{"formula": "CaTe2O5", "sg": "P21/c", "xc": "r2SCAN", "energy above the convex hull [meV per atom]": 0.0, "E_coh [eV/atom]": 4.36, "calculated density [g/cm3]": 4.56, "energy of formation including the spin-orbit interaction [eV/atom]": -1.744}
{"formula": "InGeTe3", "sg": "R-3", "case": "O_Te", "xc": "r2SCAN+rVV10 with HSE06 band edges", "ZPL (h⁺ capture at q = -2) [eV]": 0.88, "Franck-Condon shift d_FC for capture of a hole by a center of charge -2 [eV]": 0.38, "average phonon energy ⟨ħω⟩ for hole trapping at a defect of charge -2 [meV]": 16, "classical barrier ΔE_b for non-radiative hole capture in the -2 charge state [eV]": 0.17, "peak photon energy emitted if hole capture by the -2 charge state is radiative [eV]": 0.50, "PL FWHM (300 K, hole capture, initial charge -2) [eV]": 0.33}
{"formula": "Ge0.025Zr0.975O2", "sg": "P21/c", "case": "random mixed crystal", "xc": "HSE06", "calculated VBM–CBM gap [eV]": 5.10}
{"formula": "bcc Fe", "sg": "Im-3m", "case": "(211) surface, ending in Fe over Fe", "xc": "r2SCAN", "outward relaxation of surface Fe atoms relative to the slab center [Å]": -0.08}
{"formula": "double perovskite Ca2MnWO6(010) surface", "case": "top layer O, then O, from the bulk band edges", "xc": "r2SCAN+U", "IP [eV]": 5.50}
{"formula": "β-SiC", "case": "Mn_i, in the growth that favours it most", "xc": "r2SCAN with HSE06 band edges", "remark": "further charges may be stable", "midgap formation energy [eV]": 4.65}
{"formula": "bixbyite In2O3", "case": "Co_In, site 8a at 0 0 0", "xc": "r2SCAN with HSE06 band edges", "remark": "further charges may be stable", "ZPL (h⁺ capture at q = 0) [eV]": 1.48, "Franck-Condon shift d_FC for capture of a hole by a center of charge 0 [eV]": 0.40, "average phonon energy ⟨ħω⟩ for hole trapping at a defect of charge 0 [meV]": 66, "lower limit on the Huang–Rhys factor for hole capture by a center of charge 0": 6.1, "classical barrier ΔE_b for non-radiative hole capture in the 0 charge state [eV]": 0.72, "peak photon energy emitted if hole capture by the 0 charge state is radiative [eV]": 1.08}
{"formula": "BiGeTe3", "sg": "P-31m", "case": "Br_Te, in the growth that favours it most", "xc": "r2SCAN+rVV10 with HSE06 band edges", "formation energy (charge +1, Fermi level at VBM) [eV]": 0.33, "formation energy (charge 0, Fermi level at VBM) [eV]": 1.00, "formation energy (charge -1, Fermi level at VBM) [eV]": 1.21}